Calculated properties

amorphous In-Ga-O with In:Ga = 2:1, In atom (with a share of the trapped electrons; neighbours O at 2.09, 2.14, 2.22 and 2.40 Å; nearest metal In at 2.76 Å; 2.55 Å from the defect) at interstitial H (charge -1; as a hydroxyl; nearest metals Ga at 2.5 Å, In at 2.5 Å, In at 2.9 Å, In at 2.9 Å and Ga at 2.9 Å); DFT (r2SCAN) (remark: not checked against measurements; a learned potential made the glass; metals trap two of the electrons, and in HSE06 such forms are almost never as stable as charge +1; includes a lasting rearrangement of the glass; without the cell's charged background, about 0.2 eV higher per unit of positive charge; with the core hole its sign may differ); initial-state chemical shift of the In 1s binding energy from its mean in the defect-free film 0.46 eV; initial-state contribution to the In 1s binding energy shift, referenced to the same atom with no defect present -0.05 eV
amorphous In-Zn-O with In:Zn = 2:1, In atom (bonded to 5 O; 3.42 Å from the defect) at interstitial H (charge -1; as H on metal; nearest metals In at 1.9 Å, In at 1.9 Å, In at 2.5 Å, In at 3.1 Å and In at 3.4 Å); DFT (r2SCAN) (remark: not checked against measurements; a learned potential made the glass; the structure isn't a minimum in HSE06; usually not the lowest form at this charge; includes a lasting rearrangement of the glass; without the cell's charged background, about 0.2 eV higher per unit of positive charge; with the core hole its sign may differ); initial-state chemical shift of the In 1s binding energy from its mean in the defect-free film -0.01 eV; initial-state contribution to the In 1s binding energy shift, referenced to the same atom with no defect present -0.01 eV